crystal	case	theory	remark	Fermi contact term for ⁶⁹Ga [MHz]	axial hyperfine coupling constant b of ⁶⁹Ga (with A∥ = a + 2b) [MHz]
GaN	calcium–scandium defect pair (CaGa–ScGa), charge +1, spin 1, about Cs symmetry, nucleus: Ga with 4 N at 1.93 to 1.96 Å, 1.96 Å from the atom with the most spin, mean of 2 alike	DD-PBE0 on HSE06 geometries	the isotropic part lacks core polarization	-47.9	1.22